Simulation summary

When monoclinic Li29MgZnO(CN2)15(NH2) [No. 8] is calculated with r²SCAN+rVV10, the energy of formation is -0.8 eV/atom. We ran r2SCAN meta-GGA on the (-121) surface of Nd5NSe4 [P-1] and found that its surface energy is 0.6 J/m2. We ran r2SCAN meta-GGA on Tm3TaPt12 [P4/mmm] and found that its energy of formation is -1.1 eV/atom. When interstitial H in Be3Ge2SiAs6 [Fdd2] is calculated with the study of a defect in HSE06 (with r²SCAN+rVV10's lattice and size correction), the defect's donor level by HSE06, below the conduction-band bottom is 0.64 eV, the defect's acceptor level by HSE06, above the valence-band top is 0.78 eV, the defect's deepest level by HSE06, from the nearer band edge is 0.64 eV and the formation energy of interstitial H⁺ at the valence-band top, from H2 gas, by HSE06 is 1.44 eV. We ran HSE06 hybrid DFT on monoclinic Hf7O13(CO3) [No. 4] and found that its calculated band gap is 5.8 eV. We ran r2SCAN meta-GGA on monoclinic potassium hafnium selenide (KHf5Se8) [No. 12] and found that its energy of formation is -1.5 eV/atom. We ran DFT (PBEsol) on a (170) slab of orthorhombic vanadium cobalt boride (VCoB3) [No. 63] (spin polarization neglected) and found that its surface energy is 3.1 J/m2. We ran r2SCAN meta-GGA on cubic scandium carbide (Sc4C3) [No. 220] and found that its volume is 13 Å³/atom.